Relaxed structures from a DFT study of CH2C(C)NH2 adsorbed on Co/Si-terminated CoSi2(110)

They can include metastable forms and reference structures, such as a clean host or a free molecule. Learned potentials proposed many of the starting structures, and made any amorphous part.

A slab (C3Co30H4NSi60), relaxed in rev-vdW-DF2 with the first 54 atoms held:
98
Lattice="11.3475 0 0 -3.7825 10.6985 0 0 0 25" pbc="T T F"
Co 0 0 6
Si 6.935 0.446 6
Si 9.456 1.337 6
Co 5.043 1.783 6
Si 0.63 2.229 6
Si 3.152 3.12 6
Co -1.261 3.566 6
Si 5.674 4.012 6
Si 8.195 4.904 6
Co 3.783 5.349 6
Si -0.63 5.795 6
Si 1.891 6.687 6
Co -2.522 7.132 6
Si 4.413 7.578 6
Si 6.935 8.47 6
Co 2.522 8.915 6
Si -1.891 9.361 6
Si 0.63 10.253 6
Si 1.261 0.446 7.891
Co 8.195 0.892 7.891
Si 3.783 1.337 7.891
Si 6.304 2.229 7.891
Co 1.891 2.675 7.891
Si 8.826 3.12 7.891
Si 0 4.012 7.891
Co 6.935 4.458 7.891
Si 2.522 4.904 7.891
Si 5.043 5.795 7.891
Co 0.63 6.241 7.891
Si 7.565 6.687 7.891
Si -1.261 7.578 7.891
Co 5.674 8.024 7.891
Si 1.261 8.47 7.891
Si 3.782 9.361 7.891
Co -0.63 9.807 7.891
Si 6.304 10.253 7.891
Co 0 0 9.783
Si 6.935 0.446 9.783
Si 9.456 1.337 9.783
Co 5.043 1.783 9.783
Si 0.63 2.229 9.783
Si 3.152 3.12 9.783
Co -1.261 3.566 9.783
Si 5.674 4.012 9.783
Si 8.195 4.904 9.783
Co 3.783 5.349 9.783
Si -0.63 5.795 9.783
Si 1.891 6.687 9.783
Co -2.522 7.132 9.783
Si 4.413 7.578 9.783
Si 6.935 8.47 9.783
Co 2.522 8.915 9.783
Si -1.891 9.361 9.783
Si 0.63 10.253 9.783
Co 6.931 4.45 11.629
Si 2.516 4.939 11.648
Co 0.629 6.23 11.636
Co 5.69 8.026 11.621
Co -0.63 9.783 11.647
Si 6.235 10.252 11.599
Si 1.228 0.419 11.733
Co 8.156 0.908 11.652
Si 3.822 1.3 11.721
Si 6.263 2.238 11.745
Co 1.89 2.642 11.736
Si 8.832 3.116 11.692
Si 0.003 4.009 11.697
Si 5.054 5.803 11.678
Si 7.571 6.678 11.684
Si -1.26 7.563 11.714
Si 1.269 8.453 11.695
Si 3.784 9.361 11.676
Si 3.278 3.275 13.309
Co -1.244 3.551 13.55
Si 8.194 4.86 13.537
Co 3.812 5.402 13.546
Si 1.906 6.695 13.509
Co 8.812 7.07 13.545
Co 2.581 8.913 13.536
Si -2.016 9.338 13.532
Si 0.691 10.205 13.503
Co 7.345 10.584 13.451
Si 6.933 0.464 13.576
Si 9.409 1.368 13.583
Si 0.618 2.115 13.645
Si 5.756 4.082 13.596
Si -0.62 5.778 13.55
Si 4.476 7.613 13.55
Si 6.904 8.352 13.629
Co 5.025 1.863 13.677
C -0.837 10.291 14.622
C 2.752 0.805 15.212
C 1.46 1.534 15.389
N 3.981 1.551 15.512
H 0.694 0.862 15.817
H 3.795 2.42 16.023
H 4.611 0.977 16.083
H 1.544 2.408 16.056

A slab (C3Co30H4NSi60), relaxed in rev-vdW-DF2 with the first 54 atoms held:
98
Lattice="11.3475 0 0 -3.7825 10.6985 0 0 0 25" pbc="T T F"
Co 0 0 6
Si 6.935 0.446 6
Si 9.456 1.337 6
Co 5.043 1.783 6
Si 0.63 2.229 6
Si 3.152 3.12 6
Co -1.261 3.566 6
Si 5.674 4.012 6
Si 8.195 4.904 6
Co 3.783 5.349 6
Si -0.63 5.795 6
Si 1.891 6.687 6
Co -2.522 7.132 6
Si 4.413 7.578 6
Si 6.935 8.47 6
Co 2.522 8.915 6
Si -1.891 9.361 6
Si 0.63 10.253 6
Si 1.261 0.446 7.891
Co 8.195 0.892 7.891
Si 3.783 1.337 7.891
Si 6.304 2.229 7.891
Co 1.891 2.675 7.891
Si 8.826 3.12 7.891
Si 0 4.012 7.891
Co 6.935 4.458 7.891
Si 2.522 4.904 7.891
Si 5.043 5.795 7.891
Co 0.63 6.241 7.891
Si 7.565 6.687 7.891
Si -1.261 7.578 7.891
Co 5.674 8.024 7.891
Si 1.261 8.47 7.891
Si 3.782 9.361 7.891
Co -0.63 9.807 7.891
Si 6.304 10.253 7.891
Co 0 0 9.783
Si 6.935 0.446 9.783
Si 9.456 1.337 9.783
Co 5.043 1.783 9.783
Si 0.63 2.229 9.783
Si 3.152 3.12 9.783
Co -1.261 3.566 9.783
Si 5.674 4.012 9.783
Si 8.195 4.904 9.783
Co 3.783 5.349 9.783
Si -0.63 5.795 9.783
Si 1.891 6.687 9.783
Co -2.522 7.132 9.783
Si 4.413 7.578 9.783
Si 6.935 8.47 9.783
Co 2.522 8.915 9.783
Si -1.891 9.361 9.783
Si 0.63 10.253 9.783
Si 3.886 9.386 11.513
Co 8.189 0.886 11.64
Co 1.888 2.677 11.633
Co 6.944 4.454 11.617
Co 5.682 8.014 11.627
Si 1.262 0.45 11.711
Si 3.788 1.352 11.724
Si 6.305 2.23 11.686
Si 8.821 3.109 11.672
Si 0.009 4.005 11.675
Si 2.523 4.896 11.691
Si 5.05 5.794 11.687
Si 7.568 6.682 11.703
Si -1.307 7.6 11.73
Si 1.287 8.507 11.704
Co -0.619 9.833 11.655
Si 6.327 10.256 11.693
Co 0.619 6.274 11.826
Co 2.823 9.055 13.355
Si 0.617 2.221 13.528
Si 3.148 3.136 13.537
Co 10.068 3.53 13.515
Si 5.71 4.039 13.533
Co 3.81 5.346 13.548
Si -0.795 5.74 13.503
Si 2.073 6.833 13.495
Si -1.915 9.351 13.533
Si 0.814 10.261 13.535
Si 9.428 1.31 13.557
Co 5.065 1.843 13.555
Si 8.139 4.841 13.564
Co 8.691 7.119 13.615
Si 4.517 7.535 13.645
Si 6.863 8.476 13.569
Co 7.539 10.687 13.561
Si 6.984 0.592 13.686
C -0.34 9.191 14.584
C -1.046 6.849 15.146
C -0.072 7.963 15.107
H -2.102 7.262 15.33
N 1.287 7.486 15.335
H 1.931 8.245 15.611
H -0.919 6.135 15.979
H 1.332 6.737 16.04

A slab (C3Co30H4NSi60), relaxed in rev-vdW-DF2 with the first 54 atoms held:
98
Lattice="11.3475 0 0 -3.7825 10.6985 0 0 0 25" pbc="T T F"
Co 0 0 6
Si 6.935 0.446 6
Si 9.456 1.337 6
Co 5.043 1.783 6
Si 0.63 2.229 6
Si 3.152 3.12 6
Co -1.261 3.566 6
Si 5.674 4.012 6
Si 8.195 4.904 6
Co 3.783 5.349 6
Si -0.63 5.795 6
Si 1.891 6.687 6
Co -2.522 7.132 6
Si 4.413 7.578 6
Si 6.935 8.47 6
Co 2.522 8.915 6
Si -1.891 9.361 6
Si 0.63 10.253 6
Si 1.261 0.446 7.891
Co 8.195 0.892 7.891
Si 3.783 1.337 7.891
Si 6.304 2.229 7.891
Co 1.891 2.675 7.891
Si 8.826 3.12 7.891
Si 0 4.012 7.891
Co 6.935 4.458 7.891
Si 2.522 4.904 7.891
Si 5.043 5.795 7.891
Co 0.63 6.241 7.891
Si 7.565 6.687 7.891
Si -1.261 7.578 7.891
Co 5.674 8.024 7.891
Si 1.261 8.47 7.891
Si 3.782 9.361 7.891
Co -0.63 9.807 7.891
Si 6.304 10.253 7.891
Co 0 0 9.783
Si 6.935 0.446 9.783
Si 9.456 1.337 9.783
Co 5.043 1.783 9.783
Si 0.63 2.229 9.783
Si 3.152 3.12 9.783
Co -1.261 3.566 9.783
Si 5.674 4.012 9.783
Si 8.195 4.904 9.783
Co 3.783 5.349 9.783
Si -0.63 5.795 9.783
Si 1.891 6.687 9.783
Co -2.522 7.132 9.783
Si 4.413 7.578 9.783
Si 6.935 8.47 9.783
Co 2.522 8.915 9.783
Si -1.891 9.361 9.783
Si 0.63 10.253 9.783
Co 8.215 0.867 11.645
Co 1.887 2.68 11.638
Si 0.038 4.041 11.623
Co 0.629 6.268 11.619
Co 5.681 8.014 11.636
Co -0.64 9.814 11.618
Si 1.254 0.46 11.691
Si 3.78 1.336 11.699
Si 6.272 2.2 11.726
Si 8.864 3.095 11.705
Si 2.523 4.91 11.68
Si 5.038 5.807 11.677
Si 7.571 6.693 11.687
Si -1.271 7.591 11.689
Si 1.257 8.491 11.678
Si 3.791 9.35 11.702
Si 6.312 10.25 11.718
Co 6.922 4.424 11.757
Si 8.349 4.973 13.408
Si 6.884 0.43 13.501
Co -1.114 3.67 13.482
Co 3.78 5.347 13.534
Si 1.89 6.683 13.524
Si 4.395 7.577 13.537
Si 6.93 8.478 13.524
Co 2.488 8.897 13.529
Si -1.847 9.397 13.546
Co -3.747 10.697 13.549
Si 9.497 1.421 13.597
Co 4.933 1.719 13.607
Si 0.664 2.224 13.609
Si 3.095 3.138 13.556
Si 5.602 3.953 13.587
Si -0.567 5.885 13.581
Co -2.507 7.18 13.573
Si 0.579 10.209 13.567
C 7.962 1.385 14.67
C 6.01 2.846 15.231
H 5.361 1.89 15.321
C 7.44 2.452 15.389
H 5.611 3.457 16.059
H 9.206 3.121 16.201
N 8.195 3.245 16.201
H 7.859 4.165 16.473

A slab (C3Co30H4NSi60), relaxed in rev-vdW-DF2 with the first 54 atoms held:
98
Lattice="11.3475 0 0 -3.7825 10.6985 0 0 0 25" pbc="T T F"
Co 0 0 6
Si 6.935 0.446 6
Si 9.456 1.337 6
Co 5.043 1.783 6
Si 0.63 2.229 6
Si 3.152 3.12 6
Co -1.261 3.566 6
Si 5.674 4.012 6
Si 8.195 4.904 6
Co 3.783 5.349 6
Si -0.63 5.795 6
Si 1.891 6.687 6
Co -2.522 7.132 6
Si 4.413 7.578 6
Si 6.935 8.47 6
Co 2.522 8.915 6
Si -1.891 9.361 6
Si 0.63 10.253 6
Si 1.261 0.446 7.891
Co 8.195 0.892 7.891
Si 3.783 1.337 7.891
Si 6.304 2.229 7.891
Co 1.891 2.675 7.891
Si 8.826 3.12 7.891
Si 0 4.012 7.891
Co 6.935 4.458 7.891
Si 2.522 4.904 7.891
Si 5.043 5.795 7.891
Co 0.63 6.241 7.891
Si 7.565 6.687 7.891
Si -1.261 7.578 7.891
Co 5.674 8.024 7.891
Si 1.261 8.47 7.891
Si 3.782 9.361 7.891
Co -0.63 9.807 7.891
Si 6.304 10.253 7.891
Co 0 0 9.783
Si 6.935 0.446 9.783
Si 9.456 1.337 9.783
Co 5.043 1.783 9.783
Si 0.63 2.229 9.783
Si 3.152 3.12 9.783
Co -1.261 3.566 9.783
Si 5.674 4.012 9.783
Si 8.195 4.904 9.783
Co 3.783 5.349 9.783
Si -0.63 5.795 9.783
Si 1.891 6.687 9.783
Co -2.522 7.132 9.783
Si 4.413 7.578 9.783
Si 6.935 8.47 9.783
Co 2.522 8.915 9.783
Si -1.891 9.361 9.783
Si 0.63 10.253 9.783
Co 8.177 0.876 11.628
Si 3.781 1.381 11.648
Co 1.89 2.666 11.632
Co 6.957 4.472 11.614
Co 0.638 6.221 11.638
Si 1.254 0.459 11.674
Si 6.31 2.247 11.681
Si 8.82 3.105 11.671
Si 0.001 3.992 11.7
Si 2.537 4.885 11.696
Si 5.06 5.801 11.674
Si 7.559 6.701 11.706
Si -1.288 7.556 11.726
Co 5.645 8.038 11.664
Si 1.295 8.437 11.718
Co -0.628 9.783 11.713
Si 6.303 10.255 11.688
Si 3.737 9.36 11.752
Si 0.727 10.423 13.329
Si 9.428 1.287 13.547
Si 0.641 2.228 13.548
Si 3.136 3.127 13.521
Co 10.05 3.493 13.52
Co 3.862 5.331 13.529
Si -0.723 5.71 13.489
Si 1.988 6.637 13.495
Co -3.769 10.697 13.541
Si 6.997 0.514 13.599
Co 5.064 1.857 13.553
Si 5.772 4.059 13.561
Si 8.166 4.859 13.588
Co 8.736 7.098 13.601
Si 4.406 7.593 13.591
Si 6.898 8.498 13.557
Si -1.904 9.346 13.58
Co 2.474 8.989 13.679
C 0.46 6.624 14.597
C 0.13 7.814 15.165
C -1.26 8.345 15.223
H -1.966 7.466 15.395
N 1.244 8.69 15.507
H 0.951 9.556 15.972
H 1.906 8.203 16.122
H -1.476 9.021 16.069

A slab (C3Co30H4NSi60), relaxed in rev-vdW-DF2 with the first 54 atoms held:
98
Lattice="11.3475 0 0 -3.7825 10.6985 0 0 0 25" pbc="T T F"
Co 0 0 6
Si 6.935 0.446 6
Si 9.456 1.337 6
Co 5.043 1.783 6
Si 0.63 2.229 6
Si 3.152 3.12 6
Co -1.261 3.566 6
Si 5.674 4.012 6
Si 8.195 4.904 6
Co 3.783 5.349 6
Si -0.63 5.795 6
Si 1.891 6.687 6
Co -2.522 7.132 6
Si 4.413 7.578 6
Si 6.935 8.47 6
Co 2.522 8.915 6
Si -1.891 9.361 6
Si 0.63 10.253 6
Si 1.261 0.446 7.891
Co 8.195 0.892 7.891
Si 3.783 1.337 7.891
Si 6.304 2.229 7.891
Co 1.891 2.675 7.891
Si 8.826 3.12 7.891
Si 0 4.012 7.891
Co 6.935 4.458 7.891
Si 2.522 4.904 7.891
Si 5.043 5.795 7.891
Co 0.63 6.241 7.891
Si 7.565 6.687 7.891
Si -1.261 7.578 7.891
Co 5.674 8.024 7.891
Si 1.261 8.47 7.891
Si 3.782 9.361 7.891
Co -0.63 9.807 7.891
Si 6.304 10.253 7.891
Co 0 0 9.783
Si 6.935 0.446 9.783
Si 9.456 1.337 9.783
Co 5.043 1.783 9.783
Si 0.63 2.229 9.783
Si 3.152 3.12 9.783
Co -1.261 3.566 9.783
Si 5.674 4.012 9.783
Si 8.195 4.904 9.783
Co 3.783 5.349 9.783
Si -0.63 5.795 9.783
Si 1.891 6.687 9.783
Co -2.522 7.132 9.783
Si 4.413 7.578 9.783
Si 6.935 8.47 9.783
Co 2.522 8.915 9.783
Si -1.891 9.361 9.783
Si 0.63 10.253 9.783
Co 8.199 0.9 11.631
Co 1.9 2.649 11.623
Co -0.634 9.796 11.608
Si 1.246 0.431 11.694
Si 3.801 1.332 11.703
Si 6.296 2.241 11.686
Si 8.814 3.122 11.658
Si 0.012 3.987 11.689
Co 6.943 4.487 11.668
Si 2.505 4.891 11.699
Si 5.026 5.801 11.687
Co 0.629 6.233 11.652
Si 7.593 6.718 11.738
Co 5.666 8.017 11.661
Si 1.269 8.47 11.711
Si 3.788 9.367 11.668
Si 6.315 10.253 11.695
Si -1.295 7.573 11.758
Si 6.966 0.505 13.535
Si 9.468 1.297 13.546
Si 0.631 2.221 13.53
Si 3.115 3.106 13.546
Co 10.027 3.516 13.504
Si 5.637 4.006 13.516
Co 3.783 5.343 13.529
Si -0.67 5.723 13.478
Si 6.887 8.453 13.546
Co 2.562 9.01 13.527
Si -1.829 9.44 13.528
Si 0.593 10.252 13.535
Co 5.056 1.787 13.573
Si 8.203 4.939 13.552
Si 1.879 6.747 13.648
Si 4.362 7.584 13.576
Co 7.573 10.663 13.574
Co -2.528 7.228 13.759
C 0.429 6.473 14.759
C -0.288 7.29 15.647
C -1.757 7.161 15.706
H -2.062 6.157 16.032
H 1.264 8.53 16.178
H -2.243 7.918 16.337
N 0.302 8.261 16.376
H -0.262 8.913 16.911
